Computed values

Compound, Space group, System, Method, Theoretical band gap [eV]
HfMoGe, Pnma, +4.5% biaxial strain in the (100) plane, TM, 0.0
AlB₃P₂As₂, Cmm2, -, M11-L, 1.1
Al3NAs2, I-4m2, at 16 GPa, WC, 1.0
ordered Mg₀.₂₅Cd₀.₅Zn₀.₂₅O, R3m, -, r2SCAN, 0.6